With r2SCAN, we obtain for the interface between fcc Rh(111) and B20-type CoSi(001) (bottom-up sequence, lattice matching 15:5 (surface cells), largest strain 1.6%, in-plane rotation of close-packed rows 3° per successive crystal) (remark: an idealized interface) an interplanar distance across the Rh/CoSi interface (Rh lower, CoSi upper) of 2.30 Å, a minimum Rh-Si interatomic distance, lower Rh to upper CoSi of 2.25 Å and a minimum Rh-Co interatomic distance, lower Rh to upper CoSi of 2.31 Å.
Calculations on the C11b MoSi2(110) / C54 TiSi2(001) junction (listed from the bottom up, strained by up to 2.8%, close-packed rows parallel, with a the shortest axis and c the longest) with r2SCAN (remark: an idealized interface) yield an interlayer spacing (between the lower MoSi2 and the upper TiSi2) of 2.17 Å, a shortest Si-Si distance (between the lower MoSi2 and the upper TiSi2) of 2.53 Å, a minimum interatomic distance d_min(Si–Ti) from the lower MoSi2 slab to the upper TiSi2 slab of 2.55 Å, a minimum interatomic distance d_min(Mo–Si) from the lower MoSi2 slab to the upper TiSi2 slab of 2.57 Å and a minimum interatomic distance d_min(Mo–Ti) from the lower MoSi2 slab to the upper TiSi2 slab of 3.15 Å.
Calculations on the L12 Al3Sc(111) / 4 atomic planes of W2N (fcc metal with ordered N in half of its octahedral holes)(001) / L12 Al3Sc(111) junction (listed from the bottom up, matched at 3:5:3 surface cells, strained by up to 3.1%, close-packed rows parallel, the two leads twinned) with r2SCAN (remark: an idealized interface) yield an interface distance d_int between W2N and the bottom Al3Sc of 2.41 Å, a shortest Al–N interatomic distance at the lower Al3Sc/W2N interface of 2.14 Å, a shortest Al–W interatomic distance at the lower Al3Sc/W2N interface of 2.66 Å, a shortest Sc–N interatomic distance at the lower Al3Sc/W2N interface of 2.32 Å and a shortest Sc–W interatomic distance at the lower Al3Sc/W2N interface of 2.90 Å.
Calculations on the hcp Ru(0001) / CsCl-type IrAl(110) junction (listed from the bottom up, matched at 10:5 surface cells, strained by up to 2.4%, close-packed rows parallel) with r2SCAN (remark: an idealized interface) yield an interplanar distance across the Ru/IrAl interface (Ru lower, IrAl upper) of 2.28 Å, a minimum Ru-Al interatomic distance, lower Ru to upper IrAl of 2.57 Å and a minimum Ru-Ir interatomic distance, lower Ru to upper IrAl of 2.66 Å.
With r2SCAN, we obtain for the Ir(fcc)/Nb(bcc, 4 ML)/Ir(fcc) stack in the (111)/(110)/(111) orientation (written from the bottom layer up, lattice-matched with 6:5:6 surface cells, strains up to 0.8%, close-packed rows misoriented by 19° at the lower interface and 19° at the upper, upper lead in the same crystal orientation as the lower) (remark: an idealized interface) an interlayer distance between the lower Ir and Nb of 2.31 Å and a minimum Ir-Nb distance between the bottom Ir layer and the Nb layer of 2.51 Å.
Calculations on the Ta-terminated rock-salt TaN(111) / bcc W(110) junction (bottom-up sequence, lattice matching 5:6 (surface cells), largest strain 1%, in-plane rotation of close-packed rows 19° per successive crystal) with r2SCAN (remark: an idealized interface) yield an interlayer spacing (between the lower TaN and the upper W) of 2.40 Å, a smallest nearest-neighbour N–W separation between the lower TaN and upper tungsten crystals of 3.78 Å and a smallest nearest-neighbour Ta–W separation between the lower TaN and upper tungsten crystals of 2.64 Å.
With r2SCAN, we obtain for the C11b WSi2(110)/TaN(111)/C11b WSi2(110) junction with 7 atomic layers of N-terminated rock-salt TaN (layers given from bottom to top, coincidence supercell of 3:7:3 surface cells, strain ≤ 3.4%, close-packed directions rotated by 19° then 19° from one crystal to the next) (remark: an idealized interface; a layer is distorted or partly rebuilt; a lower structure may exist) an interface distance d_int between TaN and the bottom WSi2 of 1.67 Å, a shortest Si–N interatomic distance at the lower WSi2/TaN interface of 1.84 Å, a shortest Si–Ta interatomic distance at the lower WSi2/TaN interface of 3.14 Å, a shortest W–N interatomic distance at the lower WSi2/TaN interface of 2.09 Å and a shortest W–Ta interatomic distance at the lower WSi2/TaN interface of 2.90 Å.
With r2SCAN, we obtain for the MnP-type NiSi(010) / 7 atomic planes of N-terminated rock-salt TiN(111) / MnP-type NiSi(010) junction (listed from the bottom up, matched at 4:15:4 surface cells, strained by up to 3.7%, each crystal's close-packed rows turned from the last one's by 5° then 5°) (remark: an idealized interface) an interface distance d_int between TiN and the bottom NiSi of 1.59 Å, a shortest Si–N interatomic distance at the lower NiSi/TiN interface of 1.72 Å, a shortest Si–Ti interatomic distance at the lower NiSi/TiN interface of 2.79 Å, a shortest Ni–N interatomic distance at the lower NiSi/TiN interface of 1.84 Å and a shortest Ni–Ti interatomic distance at the lower NiSi/TiN interface of 2.70 Å.
Calculations on fcc-Rh(111)/rs-TaN(111)/fcc-Rh(111) with an Ta-terminated, 15-atomic-layer TaN film (films in order from the bottom, supercell of 4/3/4 surface cells, strained ≤ 0.1% to match, close-packed rows of each film at 30° then 30° to those of the film below, lower and upper leads as twin variants) with r2SCAN (remark: an idealized interface; a lower structure may exist) yield an interplanar separation across the TaN/upper Rh interface of 2.17 Å, a smallest nitrogen-rhodium distance between the TaN and the upper Rh of 3.53 Å and a smallest tantalum-rhodium distance between the TaN and the upper Rh of 2.41 Å.
With r2SCAN, we obtain for the hcp Ru(0001) / 3 atomic planes of Ta-terminated rock-salt TaN(111) / fcc Rh(111) junction (layers given from bottom to top, coincidence supercell of 4:3:4 surface cells, strain ≤ 0.3%, close-packed directions rotated by 30° then 30° from one crystal to the next) (remark: an idealized interface) an interlayer distance from the underlying Ru to the TaN of 2.20 Å, a shortest Ru-N contact at the bottom TaN-on-Ru interface of 3.61 Å and a shortest Ru-Ta contact at the bottom TaN-on-Ru interface of 2.46 Å.
With r2SCAN, we obtain for the CsCl-type NiAl(110) / 4 atomic planes of Mo2N (fcc metal with ordered N in half of its octahedral holes)(001) / CsCl-type NiAl(110) junction (layers given from bottom to top, coincidence supercell of 3:2:3 surface cells, strain ≤ 3.2%, close-packed directions rotated by 11° then 11° from one crystal to the next) (remark: an idealized interface) an interlayer distance between Mo2N and the upper NiAl of 2.32 Å, a min. N-Al interatomic distance, Mo2N/NiAl (top interface) of 2.07 Å, a min. N-Ni interatomic distance, Mo2N/NiAl (top interface) of 3.26 Å, a min. Mo-Al interatomic distance, Mo2N/NiAl (top interface) of 2.66 Å and a min. Mo-Ni interatomic distance, Mo2N/NiAl (top interface) of 2.58 Å.
With r2SCAN, we obtain for the Ru(0001)/OsSi(110) contact with hcp Ru below and CsCl-type OsSi above (listed bottom to top, 15:8 surface-cell match, strain ≤ 1.2%, close-packed rows parallel) (remark: an idealized interface) an interplanar distance across the Ru/OsSi interface (Ru lower, OsSi upper) of 2.19 Å, a minimum Ru-Si interatomic distance, lower Ru to upper OsSi of 2.45 Å and a minimum Ru-Os interatomic distance, lower Ru to upper OsSi of 2.63 Å.
With r2SCAN, we obtain for the Cu/TaN/Cu trilayer of fcc Cu(111) and rock-salt TaN(001), the TaN being 4 atomic planes thick (written from the bottom layer up, lattice-matched with 5:3:5 surface cells, strains up to 2.8%, close-packed rows misoriented by 14° at the lower interface and 14° at the upper, upper lead in the same crystal orientation as the lower) (remark: an idealized interface) an interplanar separation across the TaN/upper Cu interface of 2.54 Å, a smallest nitrogen-copper distance between the TaN and the upper Cu of 3.00 Å and a smallest tantalum-copper distance between the TaN and the upper Cu of 2.58 Å.
Calculations on the Al-terminated θ-CuAl2(110) / 2 atomic planes of rock-salt TiN(001) / Al-terminated θ-CuAl2(110) junction (layers given from bottom to top, coincidence supercell of 5:12:5 surface cells, strain ≤ 2.8%, close-packed directions rotated by 16° then 16° from one crystal to the next) with r2SCAN (remark: an idealized interface) yield an interface distance d_int between TiN and the bottom CuAl2 of 2.18 Å, a shortest Al–N interatomic distance at the lower CuAl2/TiN interface of 1.87 Å, a shortest Al–Ti interatomic distance at the lower CuAl2/TiN interface of 2.75 Å, a shortest Cu–N interatomic distance at the lower CuAl2/TiN interface of 2.00 Å and a shortest Cu–Ti interatomic distance at the lower CuAl2/TiN interface of 2.70 Å.
Calculations on the fcc Cu(001) / Al-terminated CsCl-type NiAl(001) junction (listed from the bottom up, matched at 5:4 surface cells, strained by up to 0.7%, each crystal's close-packed rows turned from the last one's by 27°) with r2SCAN (remark: an idealized interface) yield an interplanar distance across the Cu/NiAl interface (Cu lower, NiAl upper) of 2.06 Å, a minimum Cu-Al interatomic distance, lower Cu to upper NiAl of 2.40 Å and a minimum Cu-Ni interatomic distance, lower Cu to upper NiAl of 3.21 Å.
With r2SCAN, we obtain for the interface between fcc Cu(111) and B20-type RhSi(001) (bottom-up sequence, lattice matching 15:4 (surface cells), largest strain 2.4%, in-plane rotation of close-packed rows 6° per successive crystal) (remark: an idealized interface) an interplanar distance across the Cu/RhSi interface (Cu lower, RhSi upper) of 2.41 Å, a minimum Cu-Si interatomic distance, lower Cu to upper RhSi of 2.29 Å and a minimum Cu-Rh interatomic distance, lower Cu to upper RhSi of 2.38 Å.